At the r2SCAN level, Y3Zr2InSn2 (Cmcm) shows a heat of formation of -0.7 eV/atom.
According to r2SCAN+U+rVV10, MnO(SO4) (C2/c) has a largest site-resolved magnetic moment of 2.26 Bohr magnetons, a J_s of 0.00 T and an energy gain of the FM state over the most stable alternative spin configuration of -76 meV per magnetic atom.
According to r2SCAN, the (112) surface plane of ThHfO4 (I41/a) has a surface energy per unit area of 1.1 J/m^2.
According to r2SCAN+rVV10, HfCl2 (R3m) has an interlayer sliding barrier of 1.06 meV/Å².
According to r2SCAN, anilite Cu7S4 has a bulk elastic modulus of 90 GPa.
According to r2SCAN, Ti3Cr2Ge3 (P63/mcm) has a magnetic moment per atom of 0.0 Bohr magnetons per atom.
According to r2SCAN+rVV10, Mg18GeSe6S13 (R-3) has a theoretical smallest direct band-gap energy E_g,dir of 2.88 eV.
According to r2SCAN, CrSnF7 (P21/c) has a heat of formation of -2.8 eV/atom.